DFT results

When a pair made of nitrogen substituting for oxygen and silicon substituting for zinc (NO–SiZn) in ZnO (charge +1, atom: N with 1 Si at 1.69 Å and 3 Zn at 1.99 Å, part of the defect) is calculated with r2SCAN, the Bader charge of N (ground state) is -1.86 e.
When the reaction Si-H* + GaMe3 → Si-GaMe2* + CH4 (ligand exchange on a hydrogen-ended surface) on Si(111), with one H on each top Si atom (1.15 nm² cell) is calculated with HSE06-D3(BJ)//r2SCAN+rVV10 (remark: its k-points omit Γ, so the gap may be too wide), the calculated gap of the thin slab with its surface states (before the step) is 1.85 eV, the highest occupied level of the slab (before the step, relative to vacuum) is -5.27 eV, the lowest unoccupied level of the slab (before the step, relative to vacuum) is -3.42 eV, the calculated gap of the thin slab with its surface states (at the transition state) is 1.85 eV, the calculated gap of the thin slab with its surface states (after the step, with any gaseous product gone) is 1.85 eV and the highest occupied level of the slab (after the step, with any gaseous product gone, relative to vacuum) is -5.08 eV.
When ZnMe2 adsorbed on bare amorphous InGaZnO4 (coverage 0.86 per nm², reacted: split into ZnCH3 (on O) and CH3 (on In), 1 Zn-C bond opened) is calculated with RPBE-D3//r2SCAN+rVV10 (remark: not checked against measurements; one small patch, and a learned potential made the glass; other products may be lower), the reactive adsorption energy from the gas (negative if exothermic) is -2.11 eV.
We ran harmonic transition-state theory on r2SCAN+rVV10//rev-vdW-DF2 on the reaction CCHC* → CHC* + C* on Ir(111) (remark: the same calculation in rev-vdW-DF2 missed its lab check on barriers) and found that its log10 of the forward rate constant in s⁻¹ (200 °C) is 1.3, its log10 of the forward rate constant in s⁻¹ (300 °C) is 3.5, its log10 of the forward rate constant in s⁻¹ (400 °C) is 5.0 and its log10 of the backward rate constant in s⁻¹ (300 °C, per site at unit coverages) is 2.1.
We ran r2SCAN + Landauer transport on the copper-containing [1-10] symmetric tilt boundary Σ11(332) in bcc molybdenum (substituted for Mo, areal solute concentration 1.07 atoms/nm²) (remark: this method missed its lab check on pure metals' clean boundaries; may not be converged) and found that its specific resistance added to the clean boundary's is -0.084 fΩ m², its specific resistance is 0.830 fΩ m², its mean electron reflection probability is 50.0 % and its Landauer conductance per area is 0.6021 ×10¹⁵ S/m².
When the reaction O-H* + Ru(EtCp)2 → O-Ru(EtCp)* + EtCpH (Ru(EtCp)2 = bis(ethylcyclopentadienyl)ruthenium) at a full inhibitor layer of trimethoxy(propyl)silane (bound by Si(nPr)(OMe)3 + H* → SiC5H13O2* + CH4O; 2.8 per nm²) on amorphous SiO2 surface with an OH density of 4.1 nm⁻² (lateral cell area: 1.45 nm²) is calculated with rev-vdW-DF2//r2SCAN+rVV10 (remark: not checked against measurements; from a constrained structure, not a true saddle; one patch of a glass that a learned potential made; the slab has a lower form), the transition-state energy (relative to the separated reactants) is 6.38 eV and the activation barrier (from the adsorbed state) is 6.96 eV.
When the antiphase boundary on (0 0 1) with displacement vector 1/2[1 0 0] in fluorite PtAl2 is calculated with RPBE (remark: not checked against measurements), the antiphase boundary energy is 0.458 J/m².
We ran HSE06 on V_O near an interface of Hf0.5Zr0.5O2/SiO2/Si(001) (0.1 Å into the amorphous SiO2 from interface 3, the second interface of SiO2 with Hf0.5Zr0.5O2, at a site bonded to 2 Hf + 1 Zr) (remark: one site in one model) and found that its net spin moment (charge state 0) is 0.00 μB and its shortest distance across the vacancy, Hf-Zr (charge state 0) is 3.08 Å.
When gaseous XeF4 (name: xenon tetrafluoride) is calculated with ωB97M-V without VV10//ωB97X-D3(BJ) (remark: not checked against measurements), the mean static electronic polarizability is 6.66 Å³.
When CaPd2P2 in I4/mmm, #139 is calculated with r2SCAN (remark: not checked against measurements), the share of the projected density of states at the Fermi level (Ca s orbitals) is 1 %, the share of the projected density of states at the Fermi level (Ca p orbitals) is 1 %, the share of the projected density of states at the Fermi level (Ca d orbitals) is 6 %, the share of the projected density of states at the Fermi level (Pd s orbitals) is 3 %, the share of the projected density of states at the Fermi level (Pd p orbitals) is 4 % and the share of the projected density of states at the Fermi level (Pd d orbitals) is 40 %.
When the gas-phase fragmentation of VOCl3⁺ to Cl⁺ and neutral VOCl2 is calculated with ωB97M-V//ωB97X-D3(BJ) (remark: not checked against measurements; unsure, as CCSD(T) disagrees), the dissociation energy at 0 K is 4.46 eV.
We ran CCSD(T)//ωB97X-D3(BJ) on bond scission in a free RhH(CO)3 molecule to form RhH(CO)2 and CO (remark: not checked against measurements) and found that its bond dissociation energy at 0 K is 1.45 eV.